MS-PBEl run on Ir7Al3 in C2/m, +2% biaxial strain parallel to (010), zero out-of-plane strain finished: theoretical electronic band gap = 0.0 eV